{"compound": "tetragonal CaIrRuGe₂", "space_group": "I4̄m2", "method": "HISS", "DOS within ~0.2 eV of EF [states/eV per atom]": 0.329}
{"compound": "trigonal ScInGaN₃", "space_group": "P3m1", "method": "PET-MAD-S 1.6 (machine-learned potential)", "bulk modulus [GPa]": 216}
{"compound": "cubic ScRhNiCu", "space_group": "F4̄3m", "method": "HISS", "atomic volume [A^3/atom]": 14}
{"compound": "Co3N", "space_group": "P6322", "system": "-2.25% biaxial strain in the (11-20) plane", "method": "AM05", "DOS within ~0.2 eV of EF [states/eV per atom]": 1.216, "spin polarization ratio near the Fermi energy [%]": -39.73, "largest on-site spin moment [Bohr magnetons]": 0.810}
{"compound": "orthorhombic CdBiP", "space_group": "I2₁2₁2₁", "method": "DFT-PBEsol", "atomic volume [A^3/atom]": 26}
{"compound": "MgCdZn2", "space_group": "Cmmm", "method": "DFT-PBEsol", "remark": "without LO-TO splitting", "highest-frequency Γ mode without LO–TO splitting [cm^-1]": 267}
{"compound": "Ba4O3", "space_group": "P-43m", "system": "+3.6% biaxial strain in the (111) plane", "method": "DFT (LDA)", "strain energy [meV per atom]": 11.38, "avg. in-plane stress (+ = tension) [GPa]": 1.737}
{"compound": "cubic MgScAg₂", "space_group": "Fm3̄m", "system": "using the MgScCu₂ cell parameters", "method": "DFT (LDA)", "DOS within ~0.2 eV of EF [states/eV per atom]": 0.532, "mean carrier speed at the Fermi energy [10⁵ m/s]": 5.829}